Compound & Symmetry & System & Method & Remark & Result \\
\hline
bare Ni(111) substrate & - & ordered monolayer of the alkyne C20H38 (R-C≡CH → RCC* + ½ H2, R = octadecyl), 4.81 × 10¹⁴ molecules/cm², 1 per cell & optB88-vdW on rev-vdW-DF2 geometries & not checked against measurements; uncertain by about 0.2 μB & change in the ferromagnetic slab's spin moment on coating -1.5 μB per molecule \\
wurtzite AlN & P63mc & Be on Al's site next to Zn on Al's site, charge -1, spin 1/2, about Cs symmetry, nucleus: N with 1 Be at 1.84 Å and 3 Al at 1.87 Å, 2.78 Å from the atom with the most spin & PBEsol on HSE06 geometries & - & isotropic ¹⁴N hyperfine coupling a 8.79 MHz; axial ¹⁴N hyperfine coupling b (A∥ = a + 2b) 5.54 MHz; quadrupole coupling eQVzz/h of ¹⁴N 0.95 MHz; net spin on the atom (in its Voronoi cell) 0.111 electrons \\
amorphous InGaO_x (In/Ga = 2/1) & - & In atom (with a share of the trapped electrons; neighbours O at 2.12, 2.21, 2.26, 2.31 and 2.48 Å; nearest metal Ga at 2.77 Å; 2.0 Å from the defect) at an O vacancy (charge 0; the missing O was bonded to 2 In and 1 Ga; nearest metals Ga at 1.6 Å, In at 2.0 Å, In at 2.6 Å, In at 3.1 Å and In at 3.4 Å) & LAK ΔSCF on r2SCAN geometries & not checked against measurements; a learned potential made the glass & core-level In 3d binding-energy shift (relative to its element's mean in the defect-free film) -0.17 eV \\
cleavage of SiH₄* into SiH₃* + H* on a NbSi₂(101̄2) slab terminated by Si and pre-covered by 7.8 CH₃ per nm² & - & cell cross-section 1.53 nm^2 & RPBE//rev-vdW-DF2 & the surface itself rearranges; the layer rearranges into a higher form than its reference, and a lower one may exist; may include a further rebuilding of the surface & reverse activation barrier from the separately adsorbed products 0.76 eV; energy of the transition state less that on the clean surface, both relative to the gas 0.82 eV \\
YF3(010) & - & reaction Y* + CO(g) → Y(CO)* at a top Y atom (originally bonded to 8 F), 1.66 nm² cell & ωB97M-V//r2SCAN+rVV10 & not checked against measurements & reaction energy of the ligand's uptake -0.42 eV \\
pre-reaction complex of the gas-phase ligand exchange HfI₄ + SiH(CH₃)₃ → HfHI₃ + SiI(CH₃)₃ & - & S = 0 & PBE0-D3(BJ)//ωB97X-D3(BJ) & not checked against measurements & enthalpy at 298 K relative to the separated reactants -39.2 kJ/mol \\
the gas-phase ligand exchange Ti(CH3)3Cl + Al(CH3)3 → Ti(CH3)4 + Al(CH3)2Cl & - & - & ωB97X-D3(BJ) & - & Ti-Cl distance (reacting bond in the first reactant) 2.21 Å; Ti-Cl Mayer bond order (reacting bond in the first reactant) 1.05; Hirshfeld charge on the Ti in the first reactant 0.52 e; Al-C distance (reacting bond in the second reactant) 1.96 Å; Al-C Mayer bond order (reacting bond in the second reactant) 1.05; Hirshfeld charge on the Al in the second reactant 0.59 e \\
Al(N(CH₃)₂)F₂/NiAl(100) (Al-terminated) & - & - & rev-vdW-DF2 & - & shortest bond from adsorbate Al to surface Al 2.51 Å; shortest bond from adsorbate N to surface Al 2.02 Å; shortest bond from adsorbate F to surface Al 1.87 Å; Al-N bond length within the adsorbate 1.99 Å; longest C-N bond length within the adsorbate 1.49 Å; longest Al-F bond length within the adsorbate 1.87 Å \\
amorphous InGaZnO₄ with 6.9 OH/nm² & - & band of the C-C stretch of CH3 bonded to C (mixed with the O-C stretch of CH bonded to two C and O; the lower in wavenumber of 2 such; one mode per cell) at the reacting site before the step O-AlMe(OiPr)* + H2O → O-Al(OH)(OiPr)* + CH4 (earlier: AlMe2(OiPr) monomer binds at O-H and loses Me as CH4), supercell cross-section 1.2 nm² & PBEsol & such values missed their lab check in r2SCAN+rVV10; one small patch, and a learned potential made the glass & harmonic wavenumber 830 cm-1 \\
zircon-type HfSiO₄ & - & N-on-O substitution next to a P-on-Si substitution, charge +1, spin 1/2, about Cs symmetry, nucleus: P with 3 O at 1.54 Å and 1 N at 1.63 Å, part of the defect, 1.63 Å from the atom with the most spin & r2SCAN on HSE06 geometries & the isotropic part lacks core polarization & isotropic ³¹P hyperfine coupling a -84.0 MHz; axial ³¹P hyperfine coupling b (A∥ = a + 2b) -2.09 MHz \\
Mn-for-Al substitution at the coincidence-site-lattice interface of θ-CuAl₂(001) (Al-terminated) and TiN(001) & - & area per solute 0.72 nm², supercell with 1:4 surface cells, rotation angle 0°, in-plane strains in TiN of 0.3% and 0.3% & PBEsol & the same calculation in r2SCAN missed its lab check; an idealized interface, with no sites tried inside the TiN & Rice-Wang change in the work of separation per solute atom (negative if embrittling) (solute on the CuAl2 fracture surface) 0.26 eV \\
h-BN & P63/mmc & B on N's site next to N on B's site, at the measured lattice, charge 0, atom: N with 2 B at 1.34 to 1.47 Å and 1 N at 1.43 Å, part of the defect & PBEsol ΔSCF on r2SCAN geometries & such values missed their lab check & core-level N 1s binding-energy shift (relative to the perfect crystal) 1.07 eV \\
diamond-cubic Ge & Fd3̄m & substitutional Bi dopant next to a substitutional P dopant, N↑ − N↓ equivalent to 0 μB at q = +2 and 1 μB at q = +1 & HISS & one charge is never the lowest (negative U); the pair isn't bound at some charges; from an extrapolated curve; such values missed their lab check & relaxation energy (charge +1, from the geometry of charge +2) 0.18 eV; Huang Rhys factor (charge +1, from the geometry of charge +2) 14 \\
fluorinated monoclinic HfO₂(1̄11) with a surface F density of 18.3 × 10¹⁴ cm⁻² & - & surface O atom (bonded to 3 Hf; 3.2 Å below the adsorbate-free surface's top heavy atom; one of 2 alike) beside intact adsorbed Hf(NEtMe)4, areal coverage of 0.76 per square nanometer & PBEsol ΔSCF on r2SCAN+rVV10 geometries & its lab check passed, but had no case like this; the surface is metastable, as it has a lower form; a bond of the surface opens & core-level O 1s binding energy (from the vacuum level of the adsorbate-free surface, calibrated to one measured line) 537.63 eV; core-level O 1s binding-energy shift (relative to the substrate's own line) -0.20 eV \\
the gas-phase protolysis Ga(C2H5)2(OH) + H2O → Ga(C2H5)(OH)2 + C2H6 & - & - & transition-state theory with Eckart tunneling on r2SCAN-D4//ωB97X-D3(BJ) & the same calculation in ωB97M-V missed its lab check on rates & log10 of the rate constant in cm³ molecule⁻¹ s⁻¹ (100 °C, high-pressure limit) -18.4; log10 of the rate constant in cm³ molecule⁻¹ s⁻¹ (200 °C, high-pressure limit) -17.4; log10 of the rate constant in cm³ molecule⁻¹ s⁻¹ (300 °C, high-pressure limit) -16.7; log10 of the rate constant in cm³ molecule⁻¹ s⁻¹ (400 °C, high-pressure limit) -16.2 \\
a-In–Ga–Zn–O with cation ratio In:Ga:Zn = 1:3:6 & - & H atom (neighbours Zn at 1.63 Å (which has 3 O), Zn at 1.70 Å (3 O); nearest O at 2.79 and 2.89 Å) at an O vacancy holding one H (charge 0; as H on metal; the missing O was bonded to 4 Zn; nearest metals Zn at 1.8 Å, Zn at 2.2 Å, Zn at 2.8 Å, Zn at 2.9 Å and In at 3.4 Å) & r2SCAN & not checked against measurements; a learned potential made the glass; it may ionize in a larger cell; this form is never the stable one in HSE06 & isotropic ¹H hyperfine coupling 16.1 MHz; principal ¹H hyperfine value (smallest in size) 14.3 MHz; principal ¹H hyperfine value (middle in size) 14.5 MHz; principal ¹H hyperfine value (largest in size) 19.5 MHz \\
wurtzite ZnO & - & Ag-on-Zn substitution next to Li in an interstitial position, lowest-energy configuration for each charge state & DD-r2SCAN & not checked against measurements & lowest principal value of the elastic dipole (positive if it expands the crystal) (charge 0) 10.3 eV; middle principal value of the elastic dipole (positive if it expands the crystal) (charge 0) 11.3 eV; highest principal value of the elastic dipole (positive if it expands the crystal) (charge 0) 12.2 eV \\
a-In–Ga–Zn–O with cation ratio In:Ga:Zn = 2:1:1 & - & O atom (bonded to 3 In; 3.60 Å from the defect) at an O vacancy holding two H (charge 0; as two H on metals; the missing O was bonded to 3 In; nearest metals In at 1.9 Å, In at 2.1 Å, In at 2.3 Å, In at 3.1 Å and Ga at 3.4 Å) & r2SCAN & such values missed their lab check; a learned potential made the glass & quadrupole coupling C_Q of ¹⁷O 4.14 MHz; field-gradient asymmetry η 0.31 \\
the transition state of the gas-phase protolysis Si(CH3)3(N(CH3)2) + CH3C(O)OH → Si(CH3)3(OC(CH3)(O)) + HN(CH3)2 & - & singlet path & ωB97X-D3(BJ) & - & H-N distance (forming bond) 1.03 Å; H-N Mayer bond order (forming bond) 0.88 \\
baddeleyite (ZrO₂) & - & Y-on-Zr substitution, charge +1, spin 1, about C1 symmetry, nucleus: O with 3 Zr at 2.09 to 2.40 Å and 1 O at 2.26 Å, 2.68 Å from the atom with the most spin & HSE06 & a lower, rearranged state exists & principal ¹⁷O hyperfine value (smallest in size) -5.08 MHz; principal ¹⁷O hyperfine value (middle in size) 10.7 MHz; principal ¹⁷O hyperfine value (largest in size) -107 MHz; core-polarization part of the isotropic ¹⁷O hyperfine coupling 37.8 MHz \\
tetragonal In & I4/mmm & bct, sheared along [111̄] on (011), all other stress components zero & PBEsol & not checked against measurements; in r2SCAN the structure is unstable, or nearly so, even before it's strained; so low a stress is rough, and there may be a later peak; the structure may change to another form before the highest stress; the functionals may not fail in the same way; earlier instabilities weren't tested & engineering shear strain at the peak stress 28 % \\
tetragonal ordered Ga₀.₅Al₀.₅Sb & P4̄m2 & Cr-on-Al substitution, alloy with an ordered atomic arrangement & r2SCAN+rVV10 with HSE06 band edges & spin-orbit coupling matters here, and is left out; less sure for a partly filled d or f shell; this method missed its lab check & transition level above valence band (0/-1) 0.60 eV; transition level below conduction band (0/-1) 0.49 eV \\
reaction C6H6* → cyclo[CCHCHCHCHCH]* + H* on Si/Ti-terminated C54-TiSi2(131) (axes a < b < c) & - & - & r2SCAN+rVV10//rev-vdW-DF2 & not checked against measurements & reaction energy (each species adsorbed separately) 0.12 eV \\
ordered Hf₀.₅Zr₀.₅O₂ & P2₁ & Ag-on-Hf substitution, alloy with an ordered atomic arrangement & HSE06 & - & highest stable charge 1 e; lowest stable charge -3 e \\
SiHMe3 adsorbed on bare β-Si3N4(0001) & - & non-dissociative adsorption, θ = 0.67 nm⁻² & HSE06-D3//r2SCAN+rVV10 & not checked against measurements; the surface is metastable, as it has a lower form; at best metastable, as a reacted form is lower in r2SCAN+rVV10 & adsorption energy (negative if bound) -1.63 eV \\
the aqueous cleavage of the Sn-N bond of SnF3-NHSn(OH)3 (a cluster model of the oxidised surface of a nitride of Sn) by HF with H3O⁺ & - & 3 further explicit waters, etchant at 1 mol/L, its parts already together, a path on which the metal first binds the new group & ωB97M-V/C-PCM//B3LYP-D4 & this method missed its lab check; the change with temperature is unreliable; the metal has fewer neighbors than in many solids, so may react far more easily than its film; the metal may hold too few waters; ωB97M-V's barriers on metals are below measured ones; forms with a further bridge, which can be much lower, were left out & log10 of the Eyring rate per bond in s⁻¹ (80 °C, 1 mol/L of preassociated etchant) 2.0 \\
cubic In₂O₃ & - & N-on-O substitution next to a vacancy on the In sublattice, In site with O coordination number 6 and average bond distance 2.19 Å, supercell moment 0 μB for charge +2, 1 μB for charge +1 & DD-r2SCAN & it has rearranged away from the named sites; one charge is never the lowest (negative U); from an extrapolated curve; such values missed their lab check & relaxation energy (charge +1, from the geometry of charge +2) 1.65 eV; Huang Rhys factor (charge +1, from the geometry of charge +2) 41 \\
(101)-oriented alpha-cristobalite SiO₂ with 4.9 Q3 Si-OH surface sites per nm² & - & band of the bend of CH bonded to two C and Hf (the 6th highest in wavenumber of 6 such; 3 modes per cell) at the reacting site before the step O-Hf(C5H5)(NMe2)(OH)* + H2O → O-Hf(C5H5)(OH)2* + HNMe2 (earlier: HfCp(NMe2)3 binds at O-H and loses NMe2 as HNMe2, then H2O replaces the grafted group's NMe2 with OH, releasing HNMe2), supercell cross-section 1.6 nm² & rev-vdW-DF2 & not checked against measurements & infrared intensity (per cell, field normal to the surface) 17 km/mol \\
clean (100) facet of TiN & - & ordered monolayer of C6H6O (R-OH → RO* + ½ H2, R = phenyl), 3.2 × 10¹⁴ molecules/cm², 2 per cell & r2SCAN+rVV10 on rev-vdW-DF2 geometries & not checked against measurements & work function of the uncoated surface 2.79 eV \\
the gas-phase dissociative electron attachment e⁻ + MnEt(CO)4 → Mn(CO)4 + C2H5⁻ & - & - & ωB97M-V//ωB97X-D3(BJ) & not checked against measurements; the double hybrid and the other functionals disagree; a ground state's spin is unsure & thermochemical threshold energy at 0 K 2.92 eV \\
Pt & Fm-3m & A step (close-packed, with a square microfacet) on the (111) surface, unreconstructed, one layer high, from the vicinal (223) surface with terraces 11.2 Å wide & LDA on rescaled PBEsol geometries & such dipoles came out smaller than the few measured ones & step dipole moment per period (positive if it lowers the work function) 0.072 D \\
a-In–Ga–Zn–O with cation ratio In:Ga:Zn = 1:1:2 & - & In atom (with a share of the trapped electrons; neighbours O at 2.14, 2.16, 2.18 and 2.32 Å; nearest metal Ga at 2.58 Å; 4.2 Å from the defect) at interstitial H (charge -1; as a hydroxyl; nearest metals Zn at 2.5 Å, Ga at 2.5 Å, Zn at 2.6 Å, Ga at 2.7 Å and Zn at 2.8 Å) & r2SCAN & a learned potential made the glass; metals trap two of the electrons, and in HSE06 such forms are almost never as stable as charge +1; includes a lasting rearrangement of the glass & gain of s electrons in the atom's sphere (relative to the same atom without the defect) 0.10 \\